Computed values

2H-TaS2 (P63/mmc) (+3% uniaxial strain along [11-20]) was studied in rev-vdW-DF2, where its lowest optical phonon at the zone centre (negative if imaginary) equals 26.45 cm⁻¹. AuPd4 (I4/mmm) was studied in PET-MAD-S 1.6 (machine-learned potential), where its lowest optical phonon at the zone centre (negative if imaginary) equals 95.04 cm⁻¹. Within DFT (r2SCAN), LiIn2AsTe2 (I-4m2) is found to have a lowest optical phonon at the zone centre (negative if imaginary) of 42.85 cm⁻¹. Pd2Tl3 (P-3m1) (-0.8% biaxial strain in the (10-10) plane) was studied in PET-OMat-S (machine-learned potential), where its lowest optical phonon at the zone centre (negative if imaginary) equals 46.46 cm⁻¹. γ-TiAl (P4/mmm) (-2% uniaxial strain along [001]) was studied in DFT-PBEsol, where its lowest optical phonon at the zone centre (negative if imaginary) equals 281.2 cm⁻¹. BaVZnF6 (P312) was studied in DFT-PBEsol, where its lowest optical phonon at the zone centre (negative if imaginary) equals 71.70 cm⁻¹. GaAl2NP2 (P3m1) (+1% biaxial strain in the (0001) plane) was studied in DFT-PBEsol, where its lowest optical phonon at the zone centre (negative if imaginary) equals 81.23 cm⁻¹. Within DFT (r2SCAN), Ba3In4O9 (R-3) is found to have a lowest optical phonon at the zone centre (negative if imaginary) of -75.69 cm⁻¹, a mean electronic relative permittivity of 4.301, a long-wavelength refractive index (mean over directions) of 2.074 and a birefringence (extraordinary less ordinary index) of 0.045.